Computed values

When theta-TaN(11-20) surface (4.4 Å thick) is calculated with PBE, the near-Fermi-level density of states (DOS, window half-width ≈ 0.2 eV) is 1.103 states/eV per atom.
We ran PBEsol on hexagonal Ti2Sn(11-20) surface [P6_3/mmc] (7.0 Å thick) and found that its near-Fermi-level density of states (DOS, window half-width ≈ 0.2 eV) is 1.321 states/eV per atom.
When hexagonal Sc2Pb(10-10) surface [P6_3/mmc] (13.3 Å thick) is calculated with PBE, the near-Fermi-level density of states (DOS, window half-width ≈ 0.2 eV) is 1.639 states/eV per atom.
We ran r²SCAN on monoclinic W3Ge2Si4(010) surface [C2/m] (4.6 Å thick) and found that its near-Fermi-level density of states (DOS, window half-width ≈ 0.2 eV) is 0.476 states/eV per atom.
When anti-CdI2-type Ti2O [P-3m1] is calculated with PW91, the near-Fermi-level density of states (DOS, window half-width ≈ 0.2 eV) is 0.367 states/eV per atom and the average electron speed at the Fermi level is 3.740 10⁵ m/s.
When 1T-PtTe2(11-20) surface (4.1 Å thick) is calculated with PBEsol (remark: doubtful), the near-Fermi-level density of states (DOS, window half-width ≈ 0.2 eV) is 0.552 states/eV per atom.
We ran PBEsol on rhombohedral Ag4Al(10-11) surface [R-3m] (5.0 Å thick) and found that its near-Fermi-level density of states (DOS, window half-width ≈ 0.2 eV) is 0.307 states/eV per atom.
We ran PBE on face-centered cubic Ti(001) surface (12.2 Å thick) and found that its near-Fermi-level density of states (DOS, window half-width ≈ 0.2 eV) is 2.053 states/eV per atom.
We ran PBE on cubic LiAg2Cd(110) surface [Fm-3m] (4.7 Å thick) (remark: doubtful) and found that its near-Fermi-level density of states (DOS, window half-width ≈ 0.2 eV) is 0.384 states/eV per atom.
We ran PBE on the (110) surface of Co [Fm-3m] (6.2 Å film) and found that its near-Fermi-level density of states (DOS, window half-width ≈ 0.2 eV) is 1.236 states/eV per atom, its spin polarization around the Fermi energy is -75.19 % and its highest spin moment of any atom is 1.836 Bohr magnetons.
We ran PBEsol on a (111)-oriented slab of Au (about 7 Å thick, with silver in place of the outermost gold) and found that its near-Fermi-level density of states (DOS, window half-width ≈ 0.2 eV) is 0.315 states/eV per atom.
When orthorhombic Ni2CuAl(110) surface [Pmm2] (8.3 Å thick) is calculated with PBEsol, the near-Fermi-level density of states (DOS, window half-width ≈ 0.2 eV) is 0.641 states/eV per atom.
When tetragonal NiCuAl2 [P4/mmm] is calculated with PBE, the near-Fermi-level density of states (DOS, window half-width ≈ 0.2 eV) is 0.239 states/eV per atom, the average electron speed at the Fermi level is 8.937 10⁵ m/s, the isotropic shear modulus μ (Hill approximation) is 61.61 GPa, the isotropic Young's modulus in the Voigt–Reuss–Hill (VRH) scheme is 160.7 GPa, the single-crystal elastic constant C11 is 175.9 GPa and the single-crystal elastic constant C12 is 117.8 GPa.
We ran LDA on the (10-10) surface of PdNi [R-3m] (3.8 Å film) and found that its near-Fermi-level density of states (DOS, window half-width ≈ 0.2 eV) is 1.900 states/eV per atom, its spin polarization around the Fermi energy is -72.13 % and its highest spin moment of any atom is 0.927 Bohr magnetons.
When cubic MoTe2(001) surface [Pa-3] (13.5 Å thick) is calculated with r²SCAN (remark: doubtful: the cells may differ in a second way, such as a distortion that only some of them made, so their differences needn't come from the stated change), the near-Fermi-level density of states (DOS, window half-width ≈ 0.2 eV) is 0.588 states/eV per atom.
When Ba2IrO4 [I4/mmm] is calculated with r²SCAN, the near-Fermi-level density of states (DOS, window half-width ≈ 0.2 eV) is 0.465 states/eV per atom.